Q: What does DFT-r2SCAN give for a Ga atom (bonded to 5 O; 2.31 Å from the defect) at interstitial H (charge -1; as a hydroxyl; nearest metals Zn at 2.3 Å, Ga at 2.3 Å, Ga at 2.5 Å, Ga at 2.6 Å and Zn at 2.9 Å) in amorphous InGaZnO4 (remark: such values missed their lab check; a learned potential made the glass; it may ionize in a larger cell; metals trap two of the electrons, and in HSE06 such forms are almost never as stable as charge +1)?
A: The C_Q (e²qQ/h) of ⁷¹Ga is -21.8 MHz and the EFG asymmetry parameter η is 0.43.